Computed values

Task: estimate the DFT (LDA) result for rock-salt baria (No. 225) (at 8 GPa).
Answer: static k value 53.9
In experiments on BaO (Fm-3m) at ambient pressure, the static permittivity is 34 (298 K).

Q: What does DFT-PBEsol give for Sc6GaN7 (R-3)?
A: The static k value is 55.3.

Q: What does DFT (r2SCAN) give for RbCuSe (I4/mmm)?
A: The static k value is 6.0.

Q: What does DFT-PBEsol give for cubic InTaF<sub>6</sub> (No. 225)?
A: The static k value is 7.9.

Task: estimate the DFT (r2SCAN) result for rhombohedral Zn2KBO3Cl2 (R32, #155).
Answer: static k value 5.0

Task: estimate the DFT-PBEsol result for rhombohedral Ba<sub>2</sub>TlIO<sub>6</sub> (No. 148).
Answer: static k value 19.7

Task: estimate the DFT-PBEsol result for monoclinic CaInAlCl<sub>2</sub>F<sub>4</sub> (No. 5).
Answer: static k value 12.0

Q: What does DFT-PBEsol give for trigonal MgO (magnesium monoxide) (No. 156) (sheared by +1.2% between the [1-100] and [11-20] axes)?
A: The static k value is 6.0.
In the lab, unstrained MgO (cubic, Fm-3m) shows a static permittivity of 9.65 (298 K).

Q: What does DFT (r2SCAN) give for triclinic InBiTa<sub>2</sub>O<sub>8</sub> (No. 2)?
A: The static k value is 38.7.

Q: What does DFT (r2SCAN) give for monoclinic SrCaMg<sub>4</sub>P<sub>2</sub>As<sub>2</sub> (No. 8)?
A: The static k value is 13.6.

Q: What does DFT-PBEsol give for ZnN6 (C2) (+1% uniaxial strain along [100])?
A: The static k value is 5.1.

Task: estimate the DFT-PBEsol result for trigonal NaLi<sub>2</sub>AcP<sub>2</sub> (No. 164) (-4.5% equibiaxial strain in (0001)) (remark: doubtful).
Answer: static k value 26.1

Q: What does DFT-PBEsol give for rhombohedral Lu<sub>2</sub>BiSbO<sub>6</sub> (No. 146) (remark: doubtful: two programs disagree under PBEsol)?
A: The static k value is 15.9.

Task: estimate the DFT-PBEsol result for tetragonal RbLiHgSe<sub>2</sub> (No. 119) (remark: doubtful).
Answer: static k value 14.8

Task: estimate the DFT-PBEsol result for rhombohedral ScBiS<sub>3</sub> (No. 161).
Answer: static k value 35.0

Q: What does DFT (r2SCAN) give for wurtsalt ZnZrN2 (P3m1)?
A: The static k value is 36.5.